{"formula": "uncovered (110) face of tantalum", "case": "surface Ta atom (bonded to 10 Ta, and to Cl and Si of the adsorbate; 0.1 Å above the adsorbate-free surface's top heavy atom; Ta-Ta 2.81 to 3.39 Å, Ta-adsorbate Cl 2.60 Å, Ta-adsorbate Si 2.82 Å) beside reacted SiHCl3 (split into ClSi (on Ta), H (on Ta) and 2 × Cl (on Ta)), adsorbed at a surface density of 0.81 × 10¹⁴ per cm²", "xc": "r²SCAN on r²SCAN+rVV10 geometries", "remark": "other products may be lower", "Bader charge on Ta in the ground state [e]": 0.36, "Bader charge on core-ionised Ta, counting the hole's positive charge [e]": -0.36}
{"formula": "uncovered, distorted (100) face of TaN in its cubic phase", "case": "surface Ta atom (bonded to 5 N, and to N of the adsorbate; 0.6 Å below the adsorbate-free surface's top heavy atom; one of 3 alike) beside reacted Sn(NMe2)4 (split into C6H18N3Sn (on Ta) and C2H6N (on Ta)), adsorbed at a surface density of 0.65 × 10¹⁴ per cm²", "xc": "r²SCAN on r²SCAN+rVV10 geometries", "remark": "the thin slab distorts; the surface is metastable, as it has a lower form; other products may be lower", "Bader charge on Ta in the ground state [e]": 2.02, "Bader charge on core-ionised Ta, counting the hole's positive charge [e]": 1.51, "initial-state ΔBE(Ta 4f7/2) range across like atoms (max − min) [eV]": 0.19}